DFT results

According to DFT-r2SCAN, WTi3Si4 (space group Pmm2) has an average volume per atom of 14.8 Å³/atom.